First-principles data

Crystal  Space group  System  Method  Remark  Result
amorphous Al2O3 with 7.2 OH per nm²  -  C atom (in C2H4O; bonded to H, O and C, and to O of the surface) of reacted MeCHO (bonded to the surface, from which H2O came loose), coverage 0.90 per nm²  r²SCAN ΔSCF on r²SCAN+rVV10 geometries  one small patch, and a learned potential made the glass; the surface is metastable, as it has a lower form; other products may be lower  E_B(C 1s) (adsorbate-free surface E_vac = 0, calibrated to one experimental line) 292.73 eV
C6H6 adsorbed on Si-terminated tetragonal MoSi2(112) precovered with 16.9 Si per nm²  -  1.24 nm² cell  rev-vdW-DF2  this method missed its lab check on clean surfaces; the surface itself rearranges; the layer rearranges into a lower form than its reference; the layer has a lower arrangement that the search missed  E_ad (negative = bound) -0.79 eV; adsorption energy difference from the bare surface (positive if weaker) 0.08 eV
an O vacancy holding one H in amorphous In-Ga oxide (In:Ga = 1:1)  -  charge +1, with H bonded to Ga at 1.69 Å, In at 2.05 Å, and 2.56 Å from the nearest O  r2SCAN  a learned potential made the glass; this method's wavenumbers just missed their lab check  highest harmonic vibrational frequency of H 1393 1/cm; net atomic charge of H from Bader analysis -0.47 e
4H-CSi  P63mc  Ag_i center, total magnetization (μB): 1 for q = 0, 0 for q = -1, metastable minimum for q = -1  HISS  one charge is never the lowest (negative U)  ΔQ (0/-1) 1.53 amu^½ Å; max. atomic displacement, 0/-1 0.11 Å
In-Zn-O in the amorphous phase (In:Zn at. ratio 1:3)  -  O atom (bonded to 1 In and 3 Zn at 1.95 to 2.15 Å), sample 4, generated by quenching, no defect introduced  HSE06 on r²SCAN geometries  such values missed their lab check; a learned potential made the glass; the sign means little, as η is near 1  ¹⁷O C_Q 2.08 MHz
a-SiO2 with an OH site density of 4.1 sites/nm²  -  reaction [CHO2]* + MoCl5 → Cl* + [CHO2]MoCl4 at a full inhibitor layer of HCOOH (bound by HCOOH + OH* → CHO2* + H2O; 4.1 per nm²), less one molecule per cell,, 1.45 nm² supercell  HSE06-D3(BJ)//r²SCAN+rVV10  not checked against measurements; one patch of a glass that a learned potential made; the slab has a lower form  adsorbed-product state energy with respect to the isolated reactants -0.46 eV
InGaZnO4 with an amorphous structure  -  Zn atom (neighbours O at 1.91, 1.97, 2.04 and 2.12 Å; nearest metal Ga at 3.00 Å; 7.98 Å from the defect) at an O vacancy holding one H (charge 0; as H on metal; the missing O was bonded to 3 In and 1 Zn; nearest metals In at 2.1 Å, Zn at 2.3 Å, In at 2.5 Å, In at 2.8 Å and Ga at 3.0 Å)  LAK on r²SCAN geometries  a learned potential made the glass; this form is never the stable one in HSE06  integrated s spin density within the atom's PAW sphere 0.005 electrons; p-projected spin density integrated over the atomic PAW sphere 0.005 electrons; local d spin magnetization in the PAW sphere 0.002 electrons
the reaction OH* → H* + O* on Al/Rh-terminated RhAl(110)  -  -  harmonic transition-state theory on rev-vdW-DF2  this method missed its lab check on barriers  log10 of the forward rate constant in s⁻¹ at 200 °C 5.5; log10 of the forward rate constant in s⁻¹ at 300 °C 6.8; log10 of the forward rate constant in s⁻¹ at 400 °C 7.7; common logarithm of the rate constant of the back reaction in s⁻¹ per site, at 300 °C and unit coverages 2.8
dissociation of TaI3⁻ into TaI2⁻ and I in the gas phase  -  -  ωB97M-V//ωB97X-D3(BJ)  not checked against measurements; includes a large, rough spin-orbit shift; a ground state's spin is unsure  ΔE_diss(0 K) 3.29 eV
Pd on Pt's site beside a vacancy of Se in free-standing monolayer 1T-PtSe2  -  -  r²SCAN+rVV10 + SOC  such values missed their lab check  (1-/2-) defect level above the top of the valence band 2.05 eV; (1-/2-) defect level below the bottom of the conduction band -0.65 eV; vacuum-referenced (-1/-2) charge transition level -3.70 eV
AlHBr2* → AlBr2* + H* on W(110)  -  -  harmonic transition-state theory on rev-vdW-DF2  this method missed its lab check on barriers  log10 of the forward rate constant in s⁻¹ at 200 °C 11.6; log10 of the forward rate constant in s⁻¹ at 300 °C 11.9; log10 of the forward rate constant in s⁻¹ at 400 °C 12.2; log10 of the reaction probability per gas-surface collision at 300 °C 0.0
the gas-phase dissociative electron attachment e⁻ + Zr(NCO)4 → Zr(NCO)3⁻ + NCO  -  -  PBE0-D3(BJ)//ωB97X-D3(BJ)  not checked against measurements; a ground state's spin is unsure  thermodynamic threshold energy at 0 K 3.71 eV